* a-HfO₂ slab with 6.7 surface OH per nm², reaction O-H* + HfCl4 → O-HfCl3* + HCl at a full inhibitor layer of trichloro(propyl)silane (bound by Si(nPr)Cl3 + H* → SiC3H7Cl2* + HCl; 2.5 per nm²), less one molecule per cell,, A = 1.19 nm², P = 10 Pa: transition-state theory on HSE06-D3(BJ)//r²SCAN+rVV10 (remark: not checked against measurements; one patch of a glass that a learned potential made; with estimated vibrations) log10(net TOF / s⁻¹) at 150 °C, without competing reactions 1.4, log10(net TOF / s⁻¹) at 250 °C, without competing reactions 3.5, log10(net TOF / s⁻¹) at 350 °C, without competing reactions 4.0